When Zn2Gd (Fd-3m) (+2% uniaxial strain along [110]) is calculated with PET-OMat-S (machine-learned potential), the strain-induced change in total energy is 2.008 meV per atom and the uniaxial stress (tension positive) is 1.646 GPa. When Pb6S5Se (C2/m) (-0.8% uniaxial strain along [100]) is calculated with SevenNet-l3i5 (machine-learned potential), the strain-induced change in total energy is 0.267 meV per atom and the uniaxial stress (tension positive) is -0.385 GPa. When Mg2CdSn3O6 (Cm) (+2.25% shear strain between [100] and [010]) is calculated with rev-vdW-DF2, the strain-induced change in total energy is 0.187 meV per atom and the σ_shear is 0.152 GPa. We ran MACE-MPA-0 (machine-learned potential) on double perovskite barium ferromolybdate ((110) in-plane biaxial strain of -2.4%, no out-of-plane cell relaxation) and found that its strain-induced change in total energy is 15.28 meV per atom and its mean in-plane normal stress in the tension-positive convention is -7.963 GPa. We ran DFT (r2SCAN) on Rh₅Sn₃ (Cmmm) (ε_biax = -2.4% in the (001) plane) (remark: doubtful) and found that its strain-induced change in total energy is 17.85 meV per atom. We ran PET-MAD-S 1.6 (machine-learned potential) on Sc₃InAlN₅ (R3m) ((101̄0) in-plane biaxial strain of +1.5%, no out-of-plane cell relaxation) and found that its strain-induced change in total energy is 7.686 meV per atom and its mean in-plane normal stress in the tension-positive convention is 7.218 GPa. We ran DFT (r2SCAN) on h-zirconium ruthenium phosphide (P6̄2m) (ε_biax = -1% in the (112̄0) plane) and found that its strain-induced change in total energy is 3.566 meV per atom and its mean in-plane normal stress in the tension-positive convention is -3.807 GPa. We ran DFT (r2SCAN) on Hf3C2Sb (P63/mmc) (+1.5% biaxial strain in the (0001) plane, other dimensions held) (remark: doubtful) and found that its strain-induced change in total energy is 8.774 meV per atom. We ran MACE-MPA-0 (machine-learned potential) on antiperovskite Sc₃InN (uniaxially strained by +0.5% along [001]) and found that its strain-induced change in total energy is 0.201 meV per atom and its uniaxial stress (tension positive) is 0.723 GPa. When CdPb4S5 (I4/mmm) (-2% uniaxial strain along [100]) is calculated with PET-OMAD-S (machine-learned potential), the strain-induced change in total energy is 1.494 meV per atom and the uniaxial stress (tension positive) is -0.975 GPa. We ran DFT (PBEsol) on aluminium niobate (P2₁2₁2) (ε_biax = -0.5% in the (100) plane) and found that its strain-induced change in total energy is 0.619 meV per atom and its mean in-plane normal stress in the tension-positive convention is -1.724 GPa. We ran SG4 on chalcopyrite zinc tin phosphide (I4̄2d) (ε_biax = +3% in the (110) plane) and found that its strain-induced change in total energy is 17.93 meV per atom and its mean in-plane normal stress in the tension-positive convention is 4.261 GPa. We ran DFT (r2SCAN) on BaSrLaTaO6 (Cm) (-1.5% uniaxial strain along [001]) and found that its strain-induced change in total energy is 1.976 meV per atom and its uniaxial stress (tension positive) is -2.572 GPa. When YFe₂Ge₂ (I4/mmm) (ε_biax = +2.25% in the (001) plane) is calculated with MACE-MPA-0 (machine-learned potential), the strain-induced change in total energy is 3.242 meV per atom and the mean in-plane normal stress in the tension-positive convention is 1.415 GPa. We ran DFT (r2SCAN) on K₂PbCd₂Te₄ (C2/m) (uniaxially strained by +2% along [100]) and found that its strain-induced change in total energy is 1.522 meV per atom and its uniaxial stress (tension positive) is 0.735 GPa. When AuBe5-type UNi₅ (ε_biax = +1% in the (001) plane) is calculated with DFT (r2SCAN), the strain-induced change in total energy is 2.079 meV per atom and the mean in-plane normal stress in the tension-positive convention is 2.661 GPa.